First-principles data

formula	functional	remark	ΔE(terrace → step foot) [eV]
single molybdenum adatom at the B-type step edge, with its triangular microfacet, on palladium (111)	DFT (PBEsol)	the adatom is metastable, as it's lower once it enters or rearranges the surface; the program warned about an electronic state; functionals disagree on its spin	-1.508